| Compound | Space group | Case | Theory | Remark | Result |
|---|---|---|---|---|---|
| bixbyite In2O3 | Ia-3 | Hf on In's site next to a vacancy of O, on the In site with 6 O neighbours at a mean 2.19 Å, net spin 1 μB at charge +2 and 0 μB at charge +1 | r²SCAN | the pair isn't bound at some charges; such energies were too low in their lab check | Franck-Condon photoionization energy for electron release from charge +1 0.66 eV |
| beta-gallium(III) oxide | - | complex of the O vacancy and Al substituting for Ga (V(O)–Al(Ga)), on the O site with 3 Ga neighbours at a mean 1.91 Å and the Ga site with 6 O neighbours at a mean 2.00 Å, net spin 0 μB at charge +2 and 1 μB at charge +1, in a metastable form at charge +2 | HSE | one charge is never the lowest (negative U); the pair isn't bound at some charges; such energies were too low in their lab check | Franck-Condon photoionization energy for electron release from charge +1 2.89 eV |
| HZO (HfZrO4) | Pc | N substituting for O (N(O)), on the O site with 2 Hf + 1 Zr neighbours at a mean 2.11 Å, net spin 1 μB at charge +2 and 0 μB at charge +1, in a metastable form at charge +2 | r²SCAN | the host also self-traps holes; such energies were too low in their lab check | vertical excitation energy from the VBM to the defect level, initial charge state +2 2.16 eV |